First-principles data

* Mg-Ta co-doped wurtzite AlN with 25% Mg and 12.5% Ta on the cation sites, (0001) film, 0% biaxial strain, one Al₃₀Mg₁₂Ta₆N₄₈ SQS, single-domain: r2SCAN (remark: not checked against measurements) elastic tensor component C11 307 GPa, elastic tensor component C12 127 GPa, elastic tensor component C13 109 GPa, elastic tensor component C33 234 GPa, elastic tensor component C44 95 GPa
* polar orthorhombic (Pca21) ZrO₂ with Al on 6.25% of the cation sites and Ta on 6.25% of the cation sites, biaxially strained (0%) (001) film, one Zr₂₈Al₂Ta₂O₆₄ special quasi-random supercell, monodomain state, direction 1 the long axis and direction 3 the polar axis, with P measured from fluorite: r2SCAN (remark: not checked against measurements) elastic tensor component C11 284 GPa, elastic tensor component C22 372 GPa, elastic tensor component C33 382 GPa, elastic tensor component C23 127 GPa, elastic tensor component C13 82 GPa, elastic tensor component C12 104 GPa
* aluminum-doped wurtzite ZnO (12.5% of the cation sites) with 6.25% compensating cation vacancies, unstressed single-domain crystal, disorder represented by a single Zn₃₉Al₆O₄₈ quasirandom cell: LDA (remark: not checked against measurements) elastic tensor component C11 194 GPa, elastic tensor component C12 114 GPa, elastic tensor component C13 100 GPa, elastic tensor component C33 198 GPa, elastic tensor component C44 38 GPa
* polar orthorhombic Hf₀.₅Zr₀.₅O₂ whose cation sites are 12.5% Y and 6.25% Ti, with 3.12% of the O sites vacant to compensate, no applied stress, random alloy modelled by one Hf₁₃Zr₁₃Y₄Ti₂O₆₂ SQS, single-domain, axis convention: 1 the longest axis, 3 parallel to P on the fluorite-referenced branch: HSE06 (remark: not checked against measurements; the polar phase is strongly distorted) elastic tensor component C11 346 GPa, elastic tensor component C22 395 GPa, elastic tensor component C33 398 GPa, elastic tensor component C23 128 GPa, elastic tensor component C13 103 GPa, elastic tensor component C12 134 GPa
* Sr-substituted wurtzite Zn₀.₆₇Mg₀.₃₃O (4.17% cation-site substitution), unstressed single-domain crystal, disorder represented by a single Zn₃₀Mg₁₆Sr₂O₄₈ quasirandom cell: LDA (remark: not checked against measurements) elastic tensor component C11 203 GPa, elastic tensor component C12 124 GPa, elastic tensor component C13 111 GPa, elastic tensor component C33 187 GPa, elastic tensor component C44 40 GPa
* wurtzite AlN with 8.33% Y on the cation sublattice, the Y atoms occupying only every other basal plane, σ = 0, Al₄₄Y₄N₄₈ supercell, monodomain: LDA (remark: not checked against measurements) elastic tensor component C11 350 GPa, elastic tensor component C12 145 GPa, elastic tensor component C13 119 GPa, elastic tensor component C33 327 GPa, elastic tensor component C44 102 GPa
* wurtzite AlN with Be on 25% of the cation sites and Si on 25% of the cation sites, stress-free, one quasi-random Al24Be12Si12N48 cell, single domain: r2SCAN+rVV10 (remark: not checked against measurements) elastic tensor component C11 413 GPa, elastic tensor component C12 125 GPa, elastic tensor component C13 101 GPa, elastic tensor component C33 414 GPa, elastic tensor component C44 130 GPa
* polar orthorhombic (Pca21) Hf0.5Zr0.5O2 with Sc on 6.25% of the cation sites and compensating vacancies on 1.56% of the O sites, (111) film at +2% biaxial strain, one quasi-random Hf15Zr15Sc2O63 cell, single domain, axis 1 the long one and 3 along the polarization as counted from fluorite: r2SCAN (remark: not checked against measurements) elastic tensor component C11 275 GPa, elastic tensor component C22 371 GPa, elastic tensor component C33 377 GPa, elastic tensor component C23 113 GPa, elastic tensor component C13 70 GPa, elastic tensor component C12 97 GPa
* wurtzite-type Al₀.₆₇Sc₀.₃₃N doped with calcium on 8.33% of the cation sites and oxygen on 8.33% of the anion sites, unstressed single-domain crystal, disorder represented by a single Al₂₈Sc₁₆Ca₄N₄₄O₄ quasirandom cell: r2SCAN+rVV10 (remark: not checked against measurements) elastic tensor component C11 268 GPa, elastic tensor component C12 146 GPa, elastic tensor component C13 129 GPa, elastic tensor component C33 198 GPa, elastic tensor component C44 90 GPa
* polar orthorhombic ZrO₂ whose cation sites are 6.25% Al and 3.12% Ce, with 1.56% of the O sites vacant to compensate, no applied stress, random alloy modelled by one Zr₂₉Al₂CeO₆₃ SQS, single-domain, axis convention: 1 the longest axis, 3 parallel to P on the fluorite-referenced branch: PBEsol (remark: not checked against measurements) elastic tensor component C11 320 GPa, elastic tensor component C22 364 GPa, elastic tensor component C33 354 GPa, elastic tensor component C23 126 GPa, elastic tensor component C13 108 GPa, elastic tensor component C12 133 GPa
* Sb-substituted wurtzite AlN (33.3% cation-site substitution), unstressed single-domain crystal, disorder represented by a single Al₃₂Sb₁₆N₄₈ quasirandom cell: LDA (remark: not checked against measurements; the gap is narrow, which makes responses unsure) elastic tensor component C11 238 GPa, elastic tensor component C12 100 GPa, elastic tensor component C13 85 GPa, elastic tensor component C33 261 GPa, elastic tensor component C44 70 GPa
* wurtzite AlN with La on 16.7% of the cation sites, (0001) film at +2% biaxial strain, one quasi-random Al40La8N48 cell, single domain: r2SCAN (remark: not checked against measurements) elastic tensor component C11 262 GPa, elastic tensor component C12 106 GPa, elastic tensor component C13 98 GPa, elastic tensor component C33 279 GPa, elastic tensor component C44 86 GPa
* polar Pca2₁ phase of Hf₀.₅Zr₀.₅O₂ with 6.25 cat.% Ti, no applied stress, random alloy modelled by one Hf₁₅Zr₁₅Ti₂O₆₄ SQS, single-domain, axis convention: 1 the longest axis, 3 parallel to P on the fluorite-referenced branch: HSE06 (remark: not checked against measurements) elastic tensor component C11 289 GPa, elastic tensor component C22 392 GPa, elastic tensor component C33 387 GPa, elastic tensor component C23 117 GPa, elastic tensor component C13 68 GPa, elastic tensor component C12 102 GPa
* Cd-substituted wurtzite ZnO (50% cation-site substitution), unstressed single-domain crystal, disorder represented by a single Zn₂₄Cd₂₄O₄₈ quasirandom cell: HSE06 (remark: not checked against measurements) elastic tensor component C11 169 GPa, elastic tensor component C12 107 GPa, elastic tensor component C13 95 GPa, elastic tensor component C33 156 GPa, elastic tensor component C44 31 GPa
* polar orthorhombic (Pca21) Hf0.5Zr0.5O2 with Ga on 12.5% of the cation sites and Ta on 12.5% of the cation sites, stress-free, one quasi-random Hf12Zr12Ga4Ta4O64 cell, single domain, axis 1 the long one and 3 along the polarization as counted from fluorite: PBEsol (remark: not checked against measurements) elastic tensor component C11 262 GPa, elastic tensor component C22 349 GPa, elastic tensor component C33 363 GPa, elastic tensor component C23 121 GPa, elastic tensor component C13 75 GPa, elastic tensor component C12 95 GPa
* wurtzite AlN with Sb on 25% of the cation sites, stress-free, one quasi-random Al36Sb12N48 cell, single domain: r2SCAN+rVV10 (remark: not checked against measurements) elastic tensor component C11 256 GPa, elastic tensor component C12 111 GPa, elastic tensor component C13 103 GPa, elastic tensor component C33 302 GPa, elastic tensor component C44 85 GPa
* polar orthorhombic (Pca21) Hf0.5Zr0.5O2 with Ga on 12.5% of the cation sites and compensating vacancies on 3.12% of the O sites, stress-free, one quasi-random Hf14Zr14Ga4O62 cell, single domain, axis 1 the long one and 3 along the polarization as counted from fluorite: r2SCAN+rVV10 (remark: not checked against measurements) elastic tensor component C11 317 GPa, elastic tensor component C22 364 GPa, elastic tensor component C33 369 GPa, elastic tensor component C23 126 GPa, elastic tensor component C13 95 GPa, elastic tensor component C12 123 GPa
* Zn-Ti co-doped wurtzite Al₀.₇₅Sc₀.₂₅N with 8.33% Zn and 8.33% Ti on the cation sites, unstressed single-domain crystal, disorder represented by a single Al₂₈Sc₁₂Ti₄Zn₄N₄₈ quasirandom cell: LDA (remark: not checked against measurements) elastic tensor component C11 306 GPa, elastic tensor component C12 157 GPa, elastic tensor component C13 141 GPa, elastic tensor component C33 196 GPa, elastic tensor component C44 94 GPa
* polar Pca2₁ phase of Hf₀.₅Zr₀.₅O₂ with 18.8 cat.% Sn, no applied stress, random alloy modelled by one Hf₁₃Zr₁₃Sn₆O₆₄ SQS, single-domain, axis convention: 1 the longest axis, 3 parallel to P on the fluorite-referenced branch: LDA (remark: not checked against measurements) elastic tensor component C11 319 GPa, elastic tensor component C22 385 GPa, elastic tensor component C33 364 GPa, elastic tensor component C23 121 GPa, elastic tensor component C13 80 GPa, elastic tensor component C12 130 GPa
* polar orthorhombic (Pca21) ZrO₂ with In on 12.5% of the cation sites and Nb on 12.5% of the cation sites, no applied stress, random alloy modelled by one Zr₂₄In₄Nb₄O₆₄ SQS, single-domain, axis convention: 1 the longest axis, 3 parallel to P on the fluorite-referenced branch: PBEsol (remark: not checked against measurements) elastic tensor component C11 297 GPa, elastic tensor component C22 350 GPa, elastic tensor component C33 341 GPa, elastic tensor component C23 119 GPa, elastic tensor component C13 86 GPa, elastic tensor component C12 118 GPa
* ZrO₂:Y (Pca2₁, Y on 6.25% of cation sites, 1.56% of O sites vacant for charge balance), dopants filling adjacent (010) cation planes in turn, fully relaxed Zr₃₀Y₂O₆₃ supercell, single-domain, x_1 along the long axis and x_3 along P, with P referenced to fluorite: HSE06 (remark: not checked against measurements) elastic tensor component C11 334 GPa, elastic tensor component C22 386 GPa, elastic tensor component C33 383 GPa, elastic tensor component C23 125 GPa, elastic tensor component C13 97 GPa, elastic tensor component C12 129 GPa
* polar Pca2₁ phase of Hf₀.₅Zr₀.₅O₂ with 6.25 cat.% Ce, biaxially strained (-1%) (111) film, one Hf₁₅Zr₁₅Ce₂O₆₄ special quasi-random supercell, monodomain state, direction 1 the long axis and direction 3 the polar axis, with P measured from fluorite: r2SCAN+rVV10 (remark: not checked against measurements) elastic tensor component C11 403 GPa, elastic tensor component C22 403 GPa, elastic tensor component C33 387 GPa, elastic tensor component C23 138 GPa, elastic tensor component C13 128 GPa, elastic tensor component C12 166 GPa
* Y-substituted wurtzite Ga₀.₇₅Sc₀.₂₅N (12.5% cation-site substitution), unstressed single-domain crystal, disorder represented by a single Ga₃₀Sc₁₂Y₆N₄₈ quasirandom cell: LDA (remark: not checked against measurements) elastic tensor component C11 260 GPa, elastic tensor component C12 148 GPa, elastic tensor component C13 126 GPa, elastic tensor component C33 195 GPa, elastic tensor component C44 74 GPa
* polar orthorhombic (Pca21) ZrO2 with Ce on 12.5% of the cation sites, (111) film at 0% biaxial strain, one quasi-random Zr28Ce4O64 cell, single domain, axis 1 the long one and 3 along the polarization as counted from fluorite: r2SCAN (remark: not checked against measurements) elastic tensor component C11 325 GPa, elastic tensor component C22 375 GPa, elastic tensor component C33 373 GPa, elastic tensor component C23 132 GPa, elastic tensor component C13 106 GPa, elastic tensor component C12 131 GPa